Calculated properties

r2SCAN+rVV10 run on N on the O sublattice at the 180° domain boundary on (010) in polar orthorhombic HfO2 (Pca2_1, No. 29), with the tetragonal pattern reversed and the polar layers in register, which is locally Pbca, at -2% biaxial strain across the polar axis, charge -1, defect at (0.25, 0.75, 0.25) of the non-polar parent's cell, 3-fold O site, one defect per 52 Å² of wall, wall moving with oxygen crossing the cation plane (remark: not checked against measurements) finished: barrier to domain-wall motion in the defect-free reference, same wall area = 0.739 eV
PBEsol on r2SCAN+rVV10 geometries run on Al on the Zr sublattice at the 180° domain boundary on (100) in polar orthorhombic ZrO2 (Pca2_1, No. 29), tetragonal mode preserved across the wall, polar layers in registry, charge state -1, defect at (0, 0, 0) in the nonpolar parent cell, one defect per 51 Å² of wall, wall motion with O remaining inside its cation tetrahedron (remark: not checked against measurements; depends on the cell's width) finished: barrier to domain-wall motion in the defect-free reference, same wall area = 0.198 eV
LDA on r2SCAN+rVV10 geometries run on Zr in place of Zn at the 180° domain wall on (21-30) in wurtzite ZnO, an IDB* with a kink every 2½ cells, whose step moves those kinks, charge +2, one defect per 89 Å² of wall (remark: not checked against measurements) finished: barrier to domain-wall motion in the defect-free reference, same wall area = 0.524 eV
r2SCAN on r2SCAN+rVV10 geometries run on Si in place of Hf paired with a vacancy of O at the 180° domain wall on (100) in polar orthorhombic (Pca21) HfO2, with the tetragonal pattern reversed and the polar layers in register, charge 0, defect at (0, 0, 0) and (0.25, -0.25, 0.25) of the non-polar parent's cell, 3-fold O site, one defect per 51 Å² of wall, wall moving with oxygen crossing the cation plane (remark: not checked against measurements) finished: barrier to domain-wall motion in the defect-free reference, same wall area = 0.090 eV
r2SCAN on r2SCAN+rVV10 geometries run on La substituting for Zr paired with an O vacancy at the 180° domain wall on (010) in polar orthorhombic (Pca2₁) ZrO2, no sign change of the tetragonal X_2⁻ mode, polar layers in register, net charge +1, defect at fractional positions (0, 0, 0) and (0.25, -0.25, -0.25) of the nonpolar parent, O site with CN = 3, wall area 54 Å² per defect, wall migration by the shift-inside path (O stays in its cation tetrahedron) (remark: not checked against measurements) finished: barrier to domain-wall motion in the defect-free reference, same wall area = 0.056 eV
r2SCAN on r2SCAN+rVV10 geometries run on Zn substituting for Al at the 180° domain wall on (10-10) in wurtzite AlN, inversion boundary IDB* with zigzag structure, defect with q = -1, periodic wall area 185 Å² per defect, wall moved without bending (remark: not checked against measurements) finished: barrier to domain-wall motion in the defect-free reference, same wall area = 6.017 eV